the (10-10) ScZr3Ru4 surface (R-3m) (5.3 Å thick film) was studied in r²SCAN, where its computed band gap equals 0.00 eV. Within HSE, an atomically thin sheet of Tl2HfSe3 (P21/m) (2-layer slab) is found to have an electron affinity of 2.94 eV. Within GGA-PBEsol, the (11-20) Cu3Al surface (P3m1) (6.6 Å thick film) is found to have a density of states within about 0.2 eV of the Fermi level of 0.248 states/eV per atom. Ta5TiWCo5 (Cm) was studied in GGA-PBEsol (remark: not the ground state), where its density equals 13.88 g/cm³, its mean distance to the nearest neighbour equals 2.603 Å, its lattice constant a equals 14.30 Å, its lattice constant b equals 4.330 Å, its lattice constant c equals 6.117 Å and its β of the conventional cell equals 115.2 °. Within GGA-PBEsol, the (110) Ta8Nb3 surface (C2/m) (4.4 Å thick film) is found to have a surface energy of 2.73 J/m2. The (101) surface of SrNi2Ga2 (I4/mmm) (11.5 Å film) was studied in GGA-PBEsol, where its density of states within about 0.2 eV of the Fermi level equals 0.571 states/eV per atom. Within GGA-PBEsol, a Co atom occupying a Ni lattice site (Co_{Ni}) in CrMn2Ni (Fm-3m) (1/8 substitution) (remark: doubtful) is found to have a density of states within about 0.4 eV of the Fermi level of 1.042 states/eV per atom, a spin polarisation near the Fermi level of -34.78 %, a net spin moment of the cell of 33.61 μB and a largest spin moment on one atom of 2.400 μB. Within AM05, chalcopyrite CdGeAs2 (remark: doubtful: the k-points may have missed a band edge, or a crossing of bands) is found to have a computed widest gap near the Fermi level of 0.241 eV and a computed gap between filled and empty levels of 0.241 eV. In experiments on it, the band gap is 0.52 eV (298 K).